Computed values

* Si2H6 on clean Si(100)-p(2×2) with buckled dimers, coverage 0.85 per nm², reacted: split into 2 × SiH3 (on Si), 1 Si-Si bond opened: rev-vdW-DF2//r2SCAN+rVV10 (remark: the same calculation in r2SCAN+rVV10 missed its lab check; other products may be lower) energy change on reactive adsorption of the gas-phase molecule (negative if exothermic) -2.38 eV
* SiH3(NiPr2) adsorbed on the clean Pt(111) surface, coverage 0.94 per nm², reacted: split into SiC6H14N (on Pt) and 3 × H (on Pt), 3 Si-H bonds opened: r2SCAN+rVV10 (remark: this method missed its lab check; other products may be lower) energy change on reactive adsorption of the gas-phase molecule (negative if exothermic) -4.99 eV
* clean Si-Co-Si trilayer-terminated CoSi2(111) with adsorbed NF3, coverage 0.91 per nm², reacted: split into N (on Co and Si) and 3 × F (on Si), 3 F-N bonds opened: r2SCAN+rVV10 (remark: not checked against measurements; other products may be lower) energy change on reactive adsorption of the gas-phase molecule (negative if exothermic) -11.09 eV
* O2/Si0.5Ge0.5(100)-p(2×2), bare surface, buckled dimers, coverage 0.82 per nm², reacted: split into O (on Si) and O (on Ge and Si), 1 O-O bond opened: r2SCAN+rVV10 (remark: this method missed its lab check; one random arrangement of the alloy; other products may be lower) energy change on reactive adsorption of the gas-phase molecule (negative if exothermic) -7.37 eV
* atomic N adsorbed on bare α-MoO3(010), coverage 0.77 per nm², reacted: NO (with O from the surface, on Mo): ωB97M-V//r2SCAN+rVV10 (remark: not checked against measurements; other products may be lower) energy change on reactive adsorption of the gas-phase molecule (negative if exothermic) -2.52 eV
* HNO3 adsorbed on the clean Cu(111) surface, coverage 1.14 per nm², reacted: split into NO2 (on Cu) and OH (on Cu), 1 N-O bond opened: vdW-DF2 (remark: the same calculation in r2SCAN+rVV10 missed its lab check; other products may be lower) energy change on reactive adsorption of the gas-phase molecule (negative if exothermic) -2.45 eV
* Sn(NMe2)4 adsorbed on Ru(0001), with a full layer of H in fcc hollows, coverage 0.99 per nm², reacted: split into SnC6H18N3 (on Ru) and C2H7N (with H from the surface, unbound), 1 Sn-N bond opened: r2SCAN+rVV10 (remark: not checked against measurements; other products may be lower) energy change on reactive adsorption of the gas-phase molecule (negative if exothermic) -2.25 eV
* CF2 adsorbed on W(110), with half a layer of O in threefold hollows (2×1), coverage 0.88 per nm², reacted: split into CF (on W) and F (on W), 1 C-F bond opened: r2SCAN+rVV10 (remark: not checked against measurements; other products may be lower) energy change on reactive adsorption of the gas-phase molecule (negative if exothermic) -4.15 eV
* WF6 adsorbed on bare Ta(110), coverage 0.81 per nm², reacted: split into WF4 (on Ta) and 2 × F (on Ta), 2 W-F bonds opened: vdW-DF2 (remark: the same calculation in r2SCAN+rVV10 missed its lab check; other products may be lower) energy change on reactive adsorption of the gas-phase molecule (negative if exothermic) -4.88 eV
* HCl on clean IrO2(110), coverage 0.83 per nm², reacted: split into Cl (on Ir) and H (on O), 1 Cl-H bond opened: r2SCAN+rVV10 (remark: this method missed its lab check; the thin slab distorts; other products may be lower) energy change on reactive adsorption of the gas-phase molecule (negative if exothermic) -3.00 eV
* EtSH adsorbed on bare TiN(111), ending in Ti, coverage 1.08 per nm², reacted: split into C2H2 (on Ti), S (on Ti) and 4 × H (on Ti), 3 C-H, 1 S-C and 1 S-H bonds opened: vdW-DF2 (remark: the same calculation in r2SCAN+rVV10 missed its lab check; other products may be lower) energy change on reactive adsorption of the gas-phase molecule (negative if exothermic) -9.53 eV
* acetylacetone (enol) adsorbed on bare hexagonal La2O3(0001), coverage 0.83 per nm², reacted: split into C5H7O2 (on La) and H (on O), 1 O-H bond opened: ωB97M-V//r2SCAN+rVV10 (remark: other products may be lower) energy change on reactive adsorption of the gas-phase molecule (negative if exothermic) -2.02 eV